First-principles data

- ErWN2 [No. 62]: r2SCAN heat of formation -1.32 eV atom⁻¹
- La4In2N [I4/mmm]: r2SCAN+rVV10 ρ 6.29 g/cc, energy above the convex hull of competing phases 125 meV atom⁻¹, E_coh 4.68 eV atom⁻¹, density of states at the Fermi level 0.53 per eV per atom
- (130) Sc4BiS2 surface [No. 63]: r2SCAN+rVV10 work function φ 3.40 eV
- TiMn2Al5 [No. 123]: r2SCAN calculated bandgap 0.00 eV
- Rh16Pt7Cu [No. 8]: r2SCAN heat of formation -0.01 eV atom⁻¹
- TiV2O7 [No. 205]: HSE06 calculated min. direct gap 3.52 eV, ρ 2.78 g/cc, energy above the convex hull of competing phases -42 meV atom⁻¹
- NbNi4As2 [P42/mnm]: r2SCAN ρ 8.93 g/cc, energy above the convex hull of competing phases 24 meV atom⁻¹, E_coh 4.74 eV atom⁻¹, density of states at the Fermi level 0.74 per eV per atom
- Sr3Lu4O9 [R3]: r2SCAN volume per atom 15.3 Å3/atom
- BaFeF4 [No. 36]: r2SCAN+U ρ 4.88 g/cc, energy above the convex hull of competing phases -4 meV atom⁻¹ [measured: density 4.74 g/cm³]
- Li2Pt [No. 191]: r2SCAN ρ 8.66 g/cc, energy above the convex hull of competing phases -53 meV atom⁻¹, E_coh 3.50 eV atom⁻¹, density of states at the Fermi level 0.22 per eV per atom
- HoNiGe [No. 62]: r2SCAN heat of formation -0.85 eV atom⁻¹
- (100) PbLa2Te4 surface [No. 122]: r2SCAN (remark: perhaps lowered by a distortion) surface energy γ 0.46 J/m²
- ZnAlAsS [No. 160]: r2SCAN net magnetic moment μ 0.00 Bohr magnetons per atom
- Pt3Sn [No. 59], no spin: r2SCAN ρ 17.82 g/cc, E_coh 5.34 eV atom⁻¹, density of states at the Fermi level 0.374 per eV per atom
- Bi2SiO5 [No. 36]: HSE06 with spin-orbit coupling calculated bandgap 3.69 eV
- LaSiO3F [P-62c]: r2SCAN net magnetic moment μ 0.00 Bohr magnetons per atom